Relaxed structures from a DFT study of these cases:
- the reaction Hf* + THF(g) → Hf(THF)* at a top Hf atom (originally bonded to 6 F; already out on the surface, 6.3 Å from its lattice site) on fluorinated monoclinic HfO2(-111), with 18.3 F per nm²
- the reaction Hf(THF)* + 4 F* → Hf vacancy + HfF4(THF)(g) at a top Hf atom (originally bonded to 6 F; already out on the surface, 6.3 Å from its lattice site) on fluorinated monoclinic HfO2(-111), with 18.3 F per nm²
- the reaction Hf* + 4 F* → Hf vacancy + HfF4(g) at a top Hf atom (originally bonded to 6 F; already out on the surface, 6.3 Å from its lattice site) on fluorinated monoclinic HfO2(-111), with 18.3 F per nm²
- the reaction Hf* + 4 F* + THF(g) → Hf vacancy + HfF4(THF)(g) at a top Hf atom (originally bonded to 6 F; already out on the surface, 6.3 Å from its lattice site) on fluorinated monoclinic HfO2(-111), with 18.3 F per nm²
- a top Hf atom (originally bonded to 6 F; already out on the surface, 6.3 Å from its lattice site) carrying 1 THF on fluorinated monoclinic HfO2(-111), with 18.3 F per nm²

They can include metastable forms and reference structures, such as a clean host or a free molecule. Learned potentials proposed many of the starting structures, and made any amorphous part.

A slab (C4F48H8Hf36O49), relaxed in r2SCAN+rVV10 with the first 48 atoms held:
145
Lattice="11.8704 0 0 -4.9449 11.0328 0 0 0 30" pbc="T T F"
F 9.338 1.95 6.002
F 3.736 5.632 6
F -1.868 9.308 6
F 6.496 1.331 6.55
F 0.893 5.012 6.549
F 7.156 8.689 6.55
F 2.478 2.904 6.79
F 8.741 6.584 6.793
F 3.136 10.257 6.793
F -0.059 2.375 6.91
F 6.208 6.051 6.912
F 0.603 9.726 6.913
F 7.902 3.656 7.112
F 2.297 7.333 7.113
F -3.308 11.009 7.113
F 10.588 0.273 7.436
F 4.982 3.952 7.436
F -0.624 7.63 7.437
O 4.238 0.622 7.831
Hf 9.644 2.478 7.787
O -1.368 4.301 7.831
Hf 4.039 6.155 7.787
O 4.898 7.978 7.832
Hf -1.566 9.832 7.787
Hf 6.326 0.195 8.047
Hf 0.721 3.875 8.045
Hf 6.986 7.552 8.046
Hf 3.796 2.488 8.232
Hf -1.809 6.166 8.234
Hf 4.457 9.844 8.233
F 8.348 0.873 8.5
F 2.743 4.551 8.499
F -2.862 8.229 8.502
Hf 0.484 0.349 8.714
Hf 6.749 4.027 8.713
Hf 1.143 7.705 8.713
F 1.806 2.053 8.871
O 5.873 2.157 8.941
F 8.072 5.729 8.873
O 0.267 5.835 8.941
F 2.467 9.407 8.875
O 6.533 9.512 8.942
O -0.677 2.062 9.205
O 5.588 5.74 9.205
O -0.017 9.419 9.206
O 8.494 3.226 9.455
O 2.889 6.904 9.455
O -2.716 10.583 9.456
O 3.803 2.91 10.17
O -1.796 6.599 10.201
O 4.471 10.281 10.157
O 6.623 0.185 10.467
O 0.994 3.913 10.509
O 7.243 7.506 10.467
O 0.198 0.284 10.8
O 6.47 3.922 10.807
O 0.89 7.609 10.812
Hf 5.51 1.953 11.071
Hf 6.194 9.312 11.062
O 4.239 0.401 11.237
Hf -0.142 5.693 11.158
Hf -0.287 2.332 11.301
O -1.417 4.114 11.266
Hf 5.977 5.989 11.275
O 4.857 7.766 11.25
Hf 0.358 9.653 11.284
Hf 8.524 3.454 11.498
Hf 2.937 7.148 11.493
O -1.558 9.05 11.54
Hf -2.696 10.828 11.523
O 9.652 1.673 11.58
O 4.024 5.36 11.559
Hf 8.361 0.11 11.696
Hf 2.73 3.791 11.711
Hf -2.854 7.515 11.783
O 1.717 1.877 12.007
O 8.008 5.496 11.989
O 2.412 9.206 12.027
O -3.938 9.277 12.128
O 7.246 1.872 12.32
O 1.649 5.615 12.394
O 4.435 2.829 12.609
O 5.066 10.126 12.611
O -1.072 6.626 12.748
O -0.225 2.757 13.368
O 6.038 6.39 13.353
O 0.333 9.726 13.399
O 2.822 0.259 13.539
O 8.908 3.652 13.59
O 3.277 7.36 13.661
F 0.079 0.255 13.799
O 2.414 3.625 13.873
F 6.44 3.746 13.858
O -3.225 7.211 13.852
O 3.071 10.969 13.88
Hf 1.504 1.726 14.131
Hf 7.788 5.429 14.052
Hf 2.153 9.129 14.101
F 5.539 1.185 14.319
F 6.429 8.791 14.43
Hf 4.481 3.24 14.533
F 0.877 7.375 14.49
Hf 5.173 10.667 14.505
F 0.033 5.024 14.623
Hf 2.136 5.604 14.618
Hf 7.578 1.917 14.711
O 4.181 5.156 14.815
Hf -1.309 7.113 14.782
O 9.682 1.523 14.907
Hf -1.36 3.362 14.968
Hf 5.01 7.028 14.998
Hf -0.816 10.638 14.969
F -2.275 5.322 15.245
O -1.872 8.978 15.222
F 4.05 9.114 15.321
F 3.236 1.908 15.462
F 0.325 2.295 15.724
F 6.574 5.701 15.68
F 1.088 9.675 15.717
F -3.258 11.006 15.725
F 8.35 3.386 15.906
F 5.846 2.868 15.968
F 3.144 6.948 16.051
Hf -3.932 9.076 16.111
F 6.246 10.44 16.234
F 7.489 0.833 16.268
F 1.908 4.687 16.292
F -3.201 7.254 16.401
F -0.508 6.792 16.508
F 6.075 7.892 16.569
F 4.241 0.06 16.813
O -1.186 3.808 17.159
H 9.039 5.079 17.376
H 0.775 3.227 17.571
F -3.714 9.411 17.928
C 9.657 4.456 18.006
C -0.121 3.467 18.123
H 9.057 3.647 18.424
H 0.637 5.431 18.468
H -0.477 2.597 18.681
H -1.48 6.306 18.856
C -0.003 4.709 18.973
C -1.445 5.239 19.065
H 0.429 4.477 19.946
H -1.885 5.064 20.047

A slab (C4F48H8Hf36O49), relaxed in r2SCAN+rVV10 with the first 48 atoms held:
145
Lattice="11.8704 0 0 -4.9449 11.0328 0 0 0 30" pbc="T T F"
F 9.338 1.95 6.002
F 3.736 5.632 6
F -1.868 9.308 6
F 6.496 1.331 6.55
F 0.893 5.012 6.549
F 7.156 8.689 6.55
F 2.478 2.904 6.79
F 8.741 6.584 6.793
F 3.136 10.257 6.793
F -0.059 2.375 6.91
F 6.208 6.051 6.912
F 0.603 9.726 6.913
F 7.902 3.656 7.112
F 2.297 7.333 7.113
F -3.308 11.009 7.113
F 10.588 0.273 7.436
F 4.982 3.952 7.436
F -0.624 7.63 7.437
O 4.238 0.622 7.831
Hf 9.644 2.478 7.787
O -1.368 4.301 7.831
Hf 4.039 6.155 7.787
O 4.898 7.978 7.832
Hf -1.566 9.832 7.787
Hf 6.326 0.195 8.047
Hf 0.721 3.875 8.045
Hf 6.986 7.552 8.046
Hf 3.796 2.488 8.232
Hf -1.809 6.166 8.234
Hf 4.457 9.844 8.233
F 8.348 0.873 8.5
F 2.743 4.551 8.499
F -2.862 8.229 8.502
Hf 0.484 0.349 8.714
Hf 6.749 4.027 8.713
Hf 1.143 7.705 8.713
F 1.806 2.053 8.871
O 5.873 2.157 8.941
F 8.072 5.729 8.873
O 0.267 5.835 8.941
F 2.467 9.407 8.875
O 6.533 9.512 8.942
O -0.677 2.062 9.205
O 5.588 5.74 9.205
O -0.017 9.419 9.206
O 8.494 3.226 9.455
O 2.889 6.904 9.455
O -2.716 10.583 9.456
O 3.804 2.921 10.168
O -1.8 6.596 10.209
O 4.476 10.284 10.154
O 6.624 0.196 10.468
O 0.997 3.919 10.512
O 7.251 7.495 10.48
O 0.197 0.279 10.799
O 6.473 3.926 10.806
O 0.89 7.612 10.814
Hf 5.491 1.963 11.08
Hf 6.201 9.305 11.064
O 4.232 0.399 11.214
Hf -0.139 5.699 11.162
O 4.862 7.766 11.249
Hf -0.277 2.332 11.284
O -1.414 4.116 11.255
Hf 5.984 5.985 11.294
Hf 0.355 9.658 11.283
Hf 8.529 3.472 11.484
Hf 2.94 7.155 11.493
Hf -2.693 10.82 11.525
O 9.656 1.678 11.591
O 4.027 5.367 11.565
O -1.555 9.039 11.56
Hf 8.365 0.111 11.677
Hf 2.74 3.793 11.723
Hf -2.859 7.496 11.811
O 1.722 1.875 11.994
O 8.005 5.477 12.035
O 2.41 9.219 12.018
O -3.937 9.268 12.139
O 7.245 1.886 12.325
O 1.651 5.625 12.399
O 4.424 2.819 12.617
O 5.063 10.122 12.604
O -1.076 6.615 12.767
O -0.202 2.782 13.343
O 6.056 6.402 13.366
O 0.357 9.804 13.394
O 2.83 0.255 13.525
O 8.925 3.632 13.581
O 3.274 7.401 13.65
F 0.058 0.296 13.762
O 2.396 3.637 13.883
F 6.397 3.736 13.891
O 8.632 7.177 13.885
O 3.092 10.993 13.871
Hf 1.519 1.722 14.119
Hf 7.776 5.39 14.137
Hf 2.154 9.157 14.096
F 5.552 1.28 14.409
F 6.431 8.835 14.421
F 0.867 7.417 14.466
Hf 5.175 10.694 14.49
Hf 7.617 1.967 14.591
Hf 4.429 3.28 14.578
Hf 2.138 5.644 14.617
F 0.05 5.046 14.675
O 4.16 5.218 14.751
Hf -1.329 7.132 14.8
O 9.679 1.566 14.933
Hf -1.315 3.377 14.906
Hf 5.009 7.066 14.985
Hf -0.805 10.675 14.977
O -1.873 9.01 15.183
F -2.239 5.309 15.292
F 4.052 9.151 15.318
F 3.215 1.862 15.445
F 0.393 2.364 15.713
F 6.52 5.758 15.711
F 1.108 9.733 15.717
F -3.307 11.017 15.687
F 8.051 3.589 15.775
F 3.14 6.995 16.041
Hf -3.938 9.092 16.111
F 7.423 1.017 16.234
F 5.514 3.075 16.168
F 6.221 10.484 16.229
F 1.971 4.707 16.288
F -3.165 7.286 16.407
F -0.472 6.875 16.512
F 6.093 7.951 16.563
F 4.175 0.006 16.843
O -1.445 3.433 17.108
H 9.688 1.513 17.49
H -0.269 5.075 17.578
C 9.626 2.5 17.943
H 8.6 2.858 17.906
H 0.501 3.487 17.862
F -3.727 9.466 17.921
C -0.416 4.069 17.958
C 10.245 2.584 19.323
C -1.009 3.981 19.34
H 11.023 1.827 19.443
H -1.775 4.748 19.476
H 9.494 2.433 20.097
H -0.248 4.103 20.11

A slab (C4F48H8Hf36O49), relaxed in r2SCAN+rVV10 with the first 48 atoms held:
145
Lattice="11.8704 0 0 -4.9449 11.0328 0 0 0 30" pbc="T T F"
F 9.338 1.95 6.002
F 3.736 5.632 6
F -1.868 9.308 6
F 6.496 1.331 6.55
F 0.893 5.012 6.549
F 7.156 8.689 6.55
F 2.478 2.904 6.79
F 8.741 6.584 6.793
F 3.136 10.257 6.793
F -0.059 2.375 6.91
F 6.208 6.051 6.912
F 0.603 9.726 6.913
F 7.902 3.656 7.112
F 2.297 7.333 7.113
F -3.308 11.009 7.113
F 10.588 0.273 7.436
F 4.982 3.952 7.436
F -0.624 7.63 7.437
O 4.238 0.622 7.831
Hf 9.644 2.478 7.787
O -1.368 4.301 7.831
Hf 4.039 6.155 7.787
O 4.898 7.978 7.832
Hf -1.566 9.832 7.787
Hf 6.326 0.195 8.047
Hf 0.721 3.875 8.045
Hf 6.986 7.552 8.046
Hf 3.796 2.488 8.232
Hf -1.809 6.166 8.234
Hf 4.457 9.844 8.233
F 8.348 0.873 8.5
F 2.743 4.551 8.499
F -2.862 8.229 8.502
Hf 0.484 0.349 8.714
Hf 6.749 4.027 8.713
Hf 1.143 7.705 8.713
F 1.806 2.053 8.871
O 5.873 2.157 8.941
F 8.072 5.729 8.873
O 0.267 5.835 8.941
F 2.467 9.407 8.875
O 6.533 9.512 8.942
O -0.677 2.062 9.205
O 5.588 5.74 9.205
O -0.017 9.419 9.206
O 8.494 3.226 9.455
O 2.889 6.904 9.455
O -2.716 10.583 9.456
O 3.808 2.938 10.179
O -1.787 6.559 10.173
O 4.472 10.271 10.17
O 6.584 0.212 10.468
O 1.003 3.869 10.531
O 7.28 7.566 10.467
O 0.222 0.24 10.809
O 6.476 3.94 10.819
O 0.873 7.604 10.821
Hf 5.463 1.992 11.111
Hf -0.069 5.636 11.109
Hf 6.167 9.33 11.092
O 4.875 7.786 11.203
O 4.194 0.414 11.26
Hf -0.299 2.284 11.317
Hf 5.978 6.003 11.289
Hf 0.361 9.677 11.3
O -1.382 4.083 11.369
O 9.574 1.691 11.484
Hf 8.528 3.492 11.5
Hf 2.938 7.153 11.518
O -1.581 9.035 11.55
Hf -2.679 10.822 11.502
O 4.051 5.37 11.554
Hf 8.336 0.12 11.673
Hf -2.85 7.459 11.692
Hf 2.77 3.798 11.776
O 1.827 1.838 11.982
O 8.025 5.542 11.993
O 2.385 9.238 11.974
O 7.203 1.906 12.315
O 1.685 5.593 12.352
O -3.991 9.244 12.365
O -1.158 6.532 12.617
O 5.14 10.262 12.645
O 4.422 2.817 12.701
O -0.346 2.042 13.297
O 6.018 6.352 13.343
O 0.425 10.043 13.377
O 3.442 7.611 13.533
O 8.621 3.667 13.644
O -2.394 10.953 13.635
O -3.197 7.264 13.826
O 2.268 3.548 13.938
O 3.066 11.03 13.862
Hf 1.385 1.69 14.046
F 0.843 7.425 13.976
Hf 7.694 5.45 14.109
Hf 2.142 9.117 14.078
F 6.263 3.799 14.212
F -0.091 4.901 14.257
Hf 7.747 2.059 14.458
F -4.733 10.907 14.508
Hf -1.176 6.765 14.58
F 6.121 8.724 14.591
Hf -3.472 9.18 14.612
Hf 5.052 10.673 14.596
F 5.665 1.37 14.703
Hf 4.315 3.293 14.738
O 3.889 5.23 14.788
Hf 1.791 5.487 14.86
O -1.433 8.724 14.904
Hf 4.803 7.009 15.008
Hf -0.718 10.648 15.103
O 9.548 1.472 15.246
F 3.229 1.633 15.311
F 9.327 5.541 15.462
F 3.817 9.293 15.452
F 6.542 5.891 15.709
F 1.091 9.59 15.739
F 2.618 7.137 15.781
F 0.477 2.012 15.924
F -2.685 10.51 16.017
F 0.17 6.44 16.068
F 7.464 2.789 16.206
F 7.98 8.241 16.217
F 1.836 4.382 16.395
F 4.862 3.299 16.561
F 5.774 10.763 16.59
F 4.967 7.474 16.847
F 4.62 0.144 16.897
H 7.498 0.211 16.987
Hf 10.652 1.812 17.093
F -1.584 3.662 17.206
C 7.99 0.121 17.96
H 3.692 10.28 17.984
O 8.845 1.311 18.128
H 6.131 2.085 18.364
H 8.227 3.254 18.551
F -0.217 1.511 18.669
H 1.121 10.724 18.823
C 8.167 2.282 19.033
C 6.98 0.223 19.076
C 6.767 1.733 19.178
H 8.737 2.269 19.963
H 2.451 10.848 20.001
H 6.322 2.034 20.126

A slab (C4F48H8Hf36O49), relaxed in r2SCAN+rVV10 with the first 48 atoms held:
145
Lattice="11.8704 0 0 -4.9449 11.0328 0 0 0 30" pbc="T T F"
F 9.338 1.95 6.002
F 3.736 5.632 6
F -1.868 9.308 6
F 6.496 1.331 6.55
F 0.893 5.012 6.549
F 7.156 8.689 6.55
F 2.478 2.904 6.79
F 8.741 6.584 6.793
F 3.136 10.257 6.793
F -0.059 2.375 6.91
F 6.208 6.051 6.912
F 0.603 9.726 6.913
F 7.902 3.656 7.112
F 2.297 7.333 7.113
F -3.308 11.009 7.113
F 10.588 0.273 7.436
F 4.982 3.952 7.436
F -0.624 7.63 7.437
O 4.238 0.622 7.831
Hf 9.644 2.478 7.787
O -1.368 4.301 7.831
Hf 4.039 6.155 7.787
O 4.898 7.978 7.832
Hf -1.566 9.832 7.787
Hf 6.326 0.195 8.047
Hf 0.721 3.875 8.045
Hf 6.986 7.552 8.046
Hf 3.796 2.488 8.232
Hf -1.809 6.166 8.234
Hf 4.457 9.844 8.233
F 8.348 0.873 8.5
F 2.743 4.551 8.499
F -2.862 8.229 8.502
Hf 0.484 0.349 8.714
Hf 6.749 4.027 8.713
Hf 1.143 7.705 8.713
F 1.806 2.053 8.871
O 5.873 2.157 8.941
F 8.072 5.729 8.873
O 0.267 5.835 8.941
F 2.467 9.407 8.875
O 6.533 9.512 8.942
O -0.677 2.062 9.205
O 5.588 5.74 9.205
O -0.017 9.419 9.206
O 8.494 3.226 9.455
O 2.889 6.904 9.455
O -2.716 10.583 9.456
O 3.804 2.911 10.181
O -1.793 6.582 10.174
O 4.478 10.294 10.164
O 6.609 0.191 10.493
O 1.01 3.881 10.508
O 7.251 7.554 10.489
O 0.208 0.265 10.807
O 6.481 3.945 10.815
O 0.883 7.614 10.82
Hf 5.486 1.985 11.114
Hf -0.118 5.657 11.104
Hf 6.153 9.337 11.11
O 4.2 0.423 11.233
Hf -0.261 2.309 11.255
O -1.38 4.087 11.284
Hf 5.978 5.989 11.294
O 4.852 7.775 11.255
Hf 0.364 9.685 11.296
Hf 8.543 3.504 11.52
Hf 2.936 7.15 11.481
O -1.568 9.043 11.549
Hf -2.683 10.852 11.517
O 9.671 1.696 11.611
O 4.012 5.366 11.565
Hf 8.387 0.119 11.721
Hf -2.855 7.483 11.728
Hf 2.789 3.738 11.784
O 1.745 1.846 12.046
O 8.027 5.548 11.994
O 2.441 9.205 12.012
O 7.245 1.907 12.287
O 1.628 5.593 12.347
O -3.973 9.272 12.306
O 5.07 10.154 12.641
O 4.487 2.848 12.687
O -1.169 6.519 12.658
F -0.178 2.65 13.328
O 5.985 6.296 13.338
O 0.453 10.058 13.347
O 8.716 3.683 13.601
O -2.283 10.97 13.58
O 3.189 7.319 13.667
O -3.216 7.346 13.85
O 8.037 0.027 13.928
O 2.394 3.68 13.92
Hf 7.689 5.396 14.103
F 0.739 7.518 14.094
Hf 2.144 9.174 14.069
O 0.166 0.08 14.237
Hf 1.435 1.659 14.265
Hf 7.691 2.119 14.447
Hf 2.019 5.642 14.444
O 6.458 3.793 14.548
F 6.209 8.733 14.501
F 5.668 1.339 14.631
F 0.009 5.208 14.591
Hf -1.273 6.899 14.644
Hf -3.54 9.375 14.565
Hf 5.182 10.75 14.656
F 9.756 1.676 14.774
Hf 4.512 3.402 14.777
O 3.98 5.321 15.034
Hf 4.933 7.088 15.025
O -1.485 8.859 14.954
Hf -0.705 10.728 15.047
F 3.346 1.712 15.157
F 3.916 9.08 15.243
F 9.312 5.537 15.464
F 6.69 6.209 15.721
F 1.142 9.719 15.728
F 0.751 2.344 15.89
F -2.809 10.839 15.884
F 2.214 7.177 16.014
F 7.984 8.539 16.249
F 7.688 1.859 16.335
F 1.664 4.855 16.42
F -0.338 6.881 16.53
F 5.499 10.569 16.526
F 4.746 3.164 16.647
F 4.471 0.107 16.9
F 4.764 7.338 16.9
Hf 1.314 6.319 17.797
H 3.146 8.973 17.767
H 1.771 10.99 17.875
H -0.491 9.254 18.127
O 1.316 8.296 18.507
C 2.538 9.133 18.655
F 2.898 5.993 18.759
C 1.991 10.527 18.835
F 0.017 5.62 18.97
C 0.123 9.04 18.998
H 7.644 0.127 19.369
H 4.95 0.092 19.521
H 3.064 8.751 19.531
C 0.7 10.293 19.623
H -0.394 8.377 19.689
H 0.914 10.13 20.681

A slab (C4F48H8Hf36O49), relaxed in r2SCAN+rVV10 with the first 48 atoms held:
145
Lattice="11.8704 0 0 -4.9449 11.0328 0 0 0 30" pbc="T T F"
F 9.338 1.95 6.002
F 3.736 5.632 6
F -1.868 9.308 6
F 6.496 1.331 6.55
F 0.893 5.012 6.549
F 7.156 8.689 6.55
F 2.478 2.904 6.79
F 8.741 6.584 6.793
F 3.136 10.257 6.793
F -0.059 2.375 6.91
F 6.208 6.051 6.912
F 0.603 9.726 6.913
F 7.902 3.656 7.112
F 2.297 7.333 7.113
F -3.308 11.009 7.113
F 10.588 0.273 7.436
F 4.982 3.952 7.436
F -0.624 7.63 7.437
O 4.238 0.622 7.831
Hf 9.644 2.478 7.787
O -1.368 4.301 7.831
Hf 4.039 6.155 7.787
O 4.898 7.978 7.832
Hf -1.566 9.832 7.787
Hf 6.326 0.195 8.047
Hf 0.721 3.875 8.045
Hf 6.986 7.552 8.046
Hf 3.796 2.488 8.232
Hf -1.809 6.166 8.234
Hf 4.457 9.844 8.233
F 8.348 0.873 8.5
F 2.743 4.551 8.499
F -2.862 8.229 8.502
Hf 0.484 0.349 8.714
Hf 6.749 4.027 8.713
Hf 1.143 7.705 8.713
F 1.806 2.053 8.871
O 5.873 2.157 8.941
F 8.072 5.729 8.873
O 0.267 5.835 8.941
F 2.467 9.407 8.875
O 6.533 9.512 8.942
O -0.677 2.062 9.205
O 5.588 5.74 9.205
O -0.017 9.419 9.206
O 8.494 3.226 9.455
O 2.889 6.904 9.455
O -2.716 10.583 9.456
O 3.789 2.909 10.184
O -1.787 6.576 10.178
O 4.491 10.308 10.153
O 6.585 0.196 10.469
O 1.014 3.872 10.526
O 7.27 7.558 10.486
O 0.21 0.259 10.801
O 6.475 3.949 10.811
O 0.883 7.614 10.821
Hf 5.467 1.999 11.108
Hf -0.093 5.659 11.138
Hf 6.159 9.316 11.076
O 4.853 7.777 11.2
O 4.198 0.416 11.286
Hf -0.262 2.311 11.255
O -1.383 4.09 11.278
Hf 5.97 6 11.296
Hf 0.368 9.671 11.282
Hf 8.543 3.513 11.516
Hf 2.931 7.134 11.5
Hf -2.683 10.859 11.506
O 9.672 1.694 11.63
O 4.03 5.356 11.557
O -1.577 9.057 11.557
Hf 8.357 0.132 11.676
Hf -2.823 7.454 11.734
Hf 2.774 3.766 11.817
O 8.004 5.542 12.004
O 2.442 9.227 11.979
O 1.744 1.832 12.053
O 7.235 1.914 12.255
O -3.958 9.272 12.299
O 1.649 5.595 12.368
O 5.054 10.138 12.61
O 4.457 2.816 12.689
O -1.127 6.556 12.665
F -0.19 2.708 13.314
O 5.974 6.396 13.348
O 0.463 9.959 13.343
O 8.717 3.684 13.605
O 3.283 7.404 13.594
O -2.324 10.956 13.703
O -3.236 7.32 13.841
O 8.051 0.056 13.862
O 2.386 3.635 13.952
O 0.152 0.117 14.058
Hf 7.637 5.385 14.107
Hf 2.207 9.158 14.053
Hf 1.405 1.718 14.26
F 0.848 7.489 14.342
Hf 7.69 2.125 14.419
O 6.415 3.754 14.442
Hf -3.54 9.346 14.438
F 6.231 8.762 14.472
Hf 5.205 10.764 14.511
F 5.642 1.302 14.611
F -0.009 5.175 14.558
Hf 2.022 5.617 14.691
Hf -1.27 6.854 14.725
F 9.756 1.654 14.835
Hf 4.479 3.321 14.778
O 4.081 5.256 14.91
O -1.555 8.869 14.922
Hf 4.872 7.084 15.037
Hf -0.638 10.666 14.995
F 3.965 9.209 15.248
F 3.271 1.603 15.289
F 9.225 5.516 15.475
F 1.23 9.814 15.705
F 6.55 6.045 15.753
F 0.614 2.235 15.889
F 2.895 7.131 15.96
F -3.459 10.495 16.146
F 7.938 8.176 16.193
F 7.644 1.932 16.308
F 1.799 4.792 16.372
F -0.518 6.894 16.503
F 5.789 10.475 16.466
F 4.822 3.103 16.635
F 5.435 7.968 16.818
F -0.76 10.805 16.885
Hf 7.006 9.268 17.729
H -2.493 6.87 17.843
H -0.277 8.878 18.412
O -2.967 8.751 18.563
F -4.665 10.898 18.656
C -2.613 7.337 18.817
H -1.992 10.558 18.774
F 6.284 8.339 19.206
H -0.617 6.63 19.262
C -2.059 9.626 19.324
H 8.425 6.888 19.359
C -0.793 8.81 19.37
C -1.314 7.39 19.611
H -0.12 9.148 20.158
H -2.506 9.784 20.308
H -1.509 7.228 20.672

A slab (C4F48H8Hf36O49), relaxed in r2SCAN+rVV10 with the first 48 atoms held:
145
Lattice="11.8704 0 0 -4.9449 11.0328 0 0 0 30" pbc="T T F"
F 9.338 1.95 6.002
F 3.736 5.632 6
F -1.868 9.308 6
F 6.496 1.331 6.55
F 0.893 5.012 6.549
F 7.156 8.689 6.55
F 2.478 2.904 6.79
F 8.741 6.584 6.793
F 3.136 10.257 6.793
F -0.059 2.375 6.91
F 6.208 6.051 6.912
F 0.603 9.726 6.913
F 7.902 3.656 7.112
F 2.297 7.333 7.113
F -3.308 11.009 7.113
F 10.588 0.273 7.436
F 4.982 3.952 7.436
F -0.624 7.63 7.437
O 4.238 0.622 7.831
Hf 9.644 2.478 7.787
O -1.368 4.301 7.831
Hf 4.039 6.155 7.787
O 4.898 7.978 7.832
Hf -1.566 9.832 7.787
Hf 6.326 0.195 8.047
Hf 0.721 3.875 8.045
Hf 6.986 7.552 8.046
Hf 3.796 2.488 8.232
Hf -1.809 6.166 8.234
Hf 4.457 9.844 8.233
F 8.348 0.873 8.5
F 2.743 4.551 8.499
F -2.862 8.229 8.502
Hf 0.484 0.349 8.714
Hf 6.749 4.027 8.713
Hf 1.143 7.705 8.713
F 1.806 2.053 8.871
O 5.873 2.157 8.941
F 8.072 5.729 8.873
O 0.267 5.835 8.941
F 2.467 9.407 8.875
O 6.533 9.512 8.942
O -0.677 2.062 9.205
O 5.588 5.74 9.205
O -0.017 9.419 9.206
O 8.494 3.226 9.455
O 2.889 6.904 9.455
O -2.716 10.583 9.456
O 3.786 2.911 10.191
O -1.783 6.576 10.171
O 4.483 10.306 10.158
O 6.581 0.206 10.471
O 1.01 3.86 10.523
O 7.275 7.558 10.47
O 0.214 0.258 10.801
O 6.48 3.944 10.815
O 0.875 7.614 10.82
Hf 5.459 2.005 11.114
Hf -0.07 5.647 11.116
Hf 6.146 9.316 11.069
Hf -0.272 2.304 11.25
O 4.868 7.772 11.176
O 4.196 0.418 11.286
O -1.376 4.088 11.297
Hf 5.97 5.991 11.294
Hf 0.374 9.672 11.297
Hf 8.544 3.503 11.518
Hf 2.931 7.144 11.516
Hf -2.675 10.85 11.493
O 9.656 1.691 11.605
O 4.037 5.358 11.553
O -1.578 9.046 11.562
Hf 8.34 0.126 11.689
Hf -2.848 7.453 11.698
Hf 2.77 3.79 11.835
O 8.028 5.54 11.999
O 2.419 9.242 11.974
O 1.75 1.823 12.064
O 7.222 1.912 12.278
O 1.666 5.597 12.333
O -3.97 9.261 12.299
O -1.17 6.542 12.63
O 5.07 10.157 12.616
O 4.455 2.838 12.71
F -0.237 2.579 13.317
O 5.986 6.319 13.338
O 0.474 9.999 13.362
O 3.423 7.541 13.527
O 8.704 3.664 13.62
O -2.303 10.898 13.668
O -3.233 7.34 13.846
O 8.053 0.043 13.879
O 2.331 3.626 13.969
F 0.834 7.476 13.993
O 0.175 0.054 14.096
Hf 7.653 5.386 14.11
Hf 2.222 9.127 14.087
Hf 1.425 1.671 14.219
F -0.073 5.009 14.318
Hf 7.678 2.115 14.445
Hf -3.537 9.336 14.409
O 6.412 3.771 14.525
F 6.22 8.73 14.503
Hf 5.2 10.726 14.526
Hf -1.208 6.849 14.599
F 5.658 1.306 14.667
Hf 4.459 3.369 14.78
F 9.753 1.615 14.875
Hf 1.825 5.546 14.878
O 3.944 5.284 14.957
Hf 4.834 7.065 15.025
O -1.547 8.821 15.016
Hf -0.627 10.647 15.021
F 3.298 1.607 15.208
F 3.963 9.263 15.348
F 9.333 5.559 15.45
F 6.662 6.155 15.719
F 1.174 9.707 15.726
F 2.61 7.251 15.781
F 0.592 2.223 15.852
F 0.106 6.577 16.105
F -3.186 10.76 16.055
F 7.683 1.962 16.346
F 7.853 8.524 16.345
F 1.817 4.574 16.495
F 5.978 10.566 16.476
F 4.663 3.129 16.665
F 5.034 7.583 16.862
F -0.668 10.931 16.903
H 2.323 2.014 17.507
Hf -4.296 9.981 17.776
H 10.787 1.682 17.881
H 0.187 3.691 17.901
O 0.789 0.936 18.423
C 2.039 1.743 18.519
C -0.393 1.79 18.715
F -2.721 9.492 18.688
C 0.18 3.184 18.863
H 2.789 1.093 18.965
F 6.279 9.491 19.047
H 2.264 3.79 19.132
C 1.616 2.938 19.335
H 11.043 1.392 19.632
H -0.4 3.773 19.572
H 1.648 2.71 20.403
